[scalar-relativistic CCSD(T)] an isolated pair of neutral K and Sn atoms, lowest electronic state found, head-on collision, by centre-of-mass energy (remark: not checked against measurements): minimum interatomic separation R_min in a collision at 1 eV = 2.329 Å, minimum interatomic separation R_min in a collision at 3 eV = 2.124 Å, minimum interatomic separation R_min in a collision at 10 eV = 1.773 Å, minimum interatomic separation R_min in a collision at 30 eV = 1.457 Å, minimum interatomic separation R_min in a collision at 100 eV = 1.124 Å, minimum interatomic separation R_min in a collision at 300 eV = 0.842 Å
[scalar-relativistic PBE0] an isolated pair of neutral Be and Ni atoms, lowest electronic state found, head-on collision, by centre-of-mass energy (remark: not checked against measurements): minimum interatomic separation R_min in a collision at 1000 eV = 0.2916 Å, minimum interatomic separation R_min in a collision at 3000 eV = 0.177 Å
[scalar-relativistic ωB97M-V] pair of neutral Al and Sb atoms in vacuum, head-on approach along the lowest potential curve found, at the stated c.m. energy (remark: not checked against measurements): minimum interatomic separation R_min in a collision at 1 eV = 1.941 Å, minimum interatomic separation R_min in a collision at 3 eV = 1.811 Å, minimum interatomic separation R_min in a collision at 10 eV = 1.586 Å, minimum interatomic separation R_min in a collision at 30 eV = 1.318 Å, minimum interatomic separation R_min in a collision at 100 eV = 1.021 Å, minimum interatomic separation R_min in a collision at 300 eV = 0.786 Å
[scalar-relativistic LDA] pair of neutral Sn and W atoms in vacuum, head-on approach along the lowest potential curve found, at the stated c.m. energy (remark: not checked against measurements): minimum interatomic separation R_min in a collision at 300 eV = 0.983 Å, minimum interatomic separation R_min in a collision at 1000 eV = 0.739 Å, minimum interatomic separation R_min in a collision at 3000 eV = 0.545 Å
[scalar-relativistic Hartree-Fock] pair of neutral Sc and Rb atoms in vacuum, head-on approach along the lowest potential curve found, at the stated c.m. energy (remark: not checked against measurements): minimum interatomic separation R_min in a collision at 1 eV = 2.975 Å, minimum interatomic separation R_min in a collision at 3 eV = 2.339 Å, minimum interatomic separation R_min in a collision at 10 eV = 1.826 Å, minimum interatomic separation R_min in a collision at 30 eV = 1.461 Å, minimum interatomic separation R_min in a collision at 100 eV = 1.096 Å, minimum interatomic separation R_min in a collision at 300 eV = 0.820 Å
[scalar-relativistic PBE0] pair of neutral Li and Ir atoms in vacuum, head-on approach along the lowest potential curve found, at the stated c.m. energy (remark: not checked against measurements; lacks spin-orbit coupling, which matters here): minimum interatomic separation R_min in a collision at 1 eV = 1.562 Å, minimum interatomic separation R_min in a collision at 3 eV = 1.424 Å, minimum interatomic separation R_min in a collision at 10 eV = 1.197 Å, minimum interatomic separation R_min in a collision at 30 eV = 0.970 Å, minimum interatomic separation R_min in a collision at 100 eV = 0.736 Å
[scalar-relativistic r2SCAN] pair of neutral Ne and V atoms in vacuum, head-on approach along the lowest potential curve found, at the stated c.m. energy (remark: not checked against measurements; r2SCAN's free V atom has a configuration that isn't the lowest in CCSD(T)): minimum interatomic separation R_min in a collision at 1 eV = 1.820 Å, minimum interatomic separation R_min in a collision at 3 eV = 1.595 Å, minimum interatomic separation R_min in a collision at 10 eV = 1.346 Å, minimum interatomic separation R_min in a collision at 30 eV = 1.104 Å, minimum interatomic separation R_min in a collision at 100 eV = 0.811 Å
[scalar-relativistic MP2] pair of neutral Au and Tl atoms in vacuum, head-on approach along the lowest potential curve found, at the stated c.m. energy (remark: not checked against measurements): minimum interatomic separation R_min in a collision at 300 eV = 1.061 Å
[scalar-relativistic CCSD(T)] pair of neutral B and Hf atoms in vacuum, head-on approach along the lowest potential curve found, at the stated c.m. energy (remark: not checked against measurements): minimum interatomic separation R_min in a collision at 1000 eV = 0.4118 Å, minimum interatomic separation R_min in a collision at 3000 eV = 0.2683 Å
[scalar-relativistic PBE0] pair of neutral Na and Ge atoms in vacuum, head-on approach along the lowest potential curve found, at the stated c.m. energy (remark: not checked against measurements): minimum interatomic separation R_min in a collision at 1000 eV = 0.4433 Å, minimum interatomic separation R_min in a collision at 3000 eV = 0.2921 Å
[scalar-relativistic LDA] pair of neutral In and Sb atoms in vacuum, head-on approach along the lowest potential curve found, at the stated c.m. energy (remark: not checked against measurements): minimum interatomic separation R_min in a collision at 1 eV = 2.019 Å, minimum interatomic separation R_min in a collision at 3 eV = 1.915 Å, minimum interatomic separation R_min in a collision at 10 eV = 1.725 Å, minimum interatomic separation R_min in a collision at 30 eV = 1.497 Å, minimum interatomic separation R_min in a collision at 100 eV = 1.227 Å, minimum interatomic separation R_min in a collision at 300 eV = 0.987 Å
[scalar-relativistic PBE0] pair of neutral Br and Sn atoms in vacuum, head-on approach along the lowest potential curve found, at the stated c.m. energy (remark: not checked against measurements): minimum interatomic separation R_min in a collision at 1 eV = 1.916 Å, minimum interatomic separation R_min in a collision at 3 eV = 1.842 Å, minimum interatomic separation R_min in a collision at 10 eV = 1.678 Å, minimum interatomic separation R_min in a collision at 30 eV = 1.455 Å, minimum interatomic separation R_min in a collision at 100 eV = 1.165 Å, minimum interatomic separation R_min in a collision at 300 eV = 0.917 Å
[scalar-relativistic ωB97M-V] pair of neutral Ag and Hf atoms in vacuum, head-on approach along the lowest potential curve found, at the stated c.m. energy (remark: not checked against measurements; lacks spin-orbit coupling, which matters here): minimum interatomic separation R_min in a collision at 1 eV = 2.103 Å, minimum interatomic separation R_min in a collision at 3 eV = 1.954 Å, minimum interatomic separation R_min in a collision at 10 eV = 1.711 Å, minimum interatomic separation R_min in a collision at 30 eV = 1.461 Å, minimum interatomic separation R_min in a collision at 100 eV = 1.189 Å
[scalar-relativistic ωB97M-V] pair of neutral Tc and Pb atoms in vacuum, head-on approach along the lowest potential curve found, at the stated c.m. energy (remark: not checked against measurements; lacks spin-orbit coupling, which matters here): minimum interatomic separation R_min in a collision at 1 eV = 2.089 Å, minimum interatomic separation R_min in a collision at 3 eV = 1.989 Å, minimum interatomic separation R_min in a collision at 10 eV = 1.791 Å, minimum interatomic separation R_min in a collision at 30 eV = 1.554 Å, minimum interatomic separation R_min in a collision at 100 eV = 1.258 Å
[scalar-relativistic LDA] pair of neutral Kr and Pt atoms in vacuum, head-on approach along the lowest potential curve found, at the stated c.m. energy (remark: not checked against measurements): minimum interatomic separation R_min in a collision at 300 eV = 0.941 Å, minimum interatomic separation R_min in a collision at 1000 eV = 0.700 Å, minimum interatomic separation R_min in a collision at 3000 eV = 0.514 Å
[scalar-relativistic MP2] pair of neutral As and Xe atoms in vacuum, head-on approach along the lowest potential curve found, at the stated c.m. energy (remark: not checked against measurements): minimum interatomic separation R_min in a collision at 1 eV = 2.763 Å, minimum interatomic separation R_min in a collision at 3 eV = 2.227 Å, minimum interatomic separation R_min in a collision at 10 eV = 1.831 Å, minimum interatomic separation R_min in a collision at 30 eV = 1.525 Å, minimum interatomic separation R_min in a collision at 100 eV = 1.195 Å, minimum interatomic separation R_min in a collision at 300 eV = 0.922 Å
[scalar-relativistic ωB97M-V] pair of neutral F and Se atoms in vacuum, head-on approach along the lowest potential curve found, at the stated c.m. energy (remark: not checked against measurements): minimum interatomic separation R_min in a collision at 1 eV = 1.356 Å, minimum interatomic separation R_min in a collision at 3 eV = 1.305 Å, minimum interatomic separation R_min in a collision at 10 eV = 1.194 Å, minimum interatomic separation R_min in a collision at 30 eV = 1.042 Å, minimum interatomic separation R_min in a collision at 100 eV = 0.841 Å, minimum interatomic separation R_min in a collision at 300 eV = 0.636 Å
[scalar-relativistic ωB97M-V] pair of neutral Cr and Re atoms in vacuum, head-on approach along the lowest potential curve found, at the stated c.m. energy (remark: not checked against measurements): minimum interatomic separation R_min in a collision at 300 eV = 0.840 Å, minimum interatomic separation R_min in a collision at 1000 eV = 0.633 Å, minimum interatomic separation R_min in a collision at 3000 eV = 0.4565 Å
[scalar-relativistic r2SCAN] pair of neutral Ar and Cd atoms in vacuum, head-on approach along the lowest potential curve found, at the stated c.m. energy (remark: not checked against measurements): minimum interatomic separation R_min in a collision at 1 eV = 2.425 Å, minimum interatomic separation R_min in a collision at 3 eV = 2.064 Å, minimum interatomic separation R_min in a collision at 10 eV = 1.699 Å, minimum interatomic separation R_min in a collision at 30 eV = 1.392 Å, minimum interatomic separation R_min in a collision at 100 eV = 1.069 Å, minimum interatomic separation R_min in a collision at 300 eV = 0.817 Å
[scalar-relativistic Hartree-Fock] pair of neutral Ca and As atoms in vacuum, head-on approach along the lowest potential curve found, at the stated c.m. energy (remark: not checked against measurements): minimum interatomic separation R_min in a collision at 1000 eV = 0.531 Å, minimum interatomic separation R_min in a collision at 3000 eV = 0.3625 Å
[scalar-relativistic LDA] pair of neutral Kr and Hg atoms in vacuum, head-on approach along the lowest potential curve found, at the stated c.m. energy (remark: not checked against measurements): minimum interatomic separation R_min in a collision at 1 eV = 2.462 Å, minimum interatomic separation R_min in a collision at 3 eV = 2.159 Å, minimum interatomic separation R_min in a collision at 10 eV = 1.815 Å, minimum interatomic separation R_min in a collision at 30 eV = 1.516 Å, minimum interatomic separation R_min in a collision at 100 eV = 1.210 Å, minimum interatomic separation R_min in a collision at 300 eV = 0.959 Å
[scalar-relativistic LDA] neutral Hg atom interacting with a second neutral Hg atom in vacuum, head-on approach along the lowest potential curve found, at the stated c.m. energy (remark: not checked against measurements): minimum interatomic separation R_min in a collision at 1 eV = 2.317 Å, minimum interatomic separation R_min in a collision at 3 eV = 2.120 Å, minimum interatomic separation R_min in a collision at 10 eV = 1.865 Å, minimum interatomic separation R_min in a collision at 30 eV = 1.614 Å, minimum interatomic separation R_min in a collision at 100 eV = 1.323 Å, minimum interatomic separation R_min in a collision at 300 eV = 1.061 Å
[scalar-relativistic LDA] pair of neutral Ta and W atoms in vacuum, head-on approach along the lowest potential curve found, at the stated c.m. energy (remark: not checked against measurements; lacks spin-orbit coupling, which matters here): minimum interatomic separation R_min in a collision at 1 eV = 1.643 Å, minimum interatomic separation R_min in a collision at 3 eV = 1.606 Å, minimum interatomic separation R_min in a collision at 10 eV = 1.516 Å, minimum interatomic separation R_min in a collision at 30 eV = 1.377 Å, minimum interatomic separation R_min in a collision at 100 eV = 1.174 Å
[scalar-relativistic r2SCAN] an isolated pair of neutral Al atoms, lowest electronic state found, head-on collision, by centre-of-mass energy (remark: not checked against measurements): minimum interatomic separation R_min in a collision at 1000 eV = 0.3669 Å, minimum interatomic separation R_min in a collision at 3000 eV = 0.2256 Å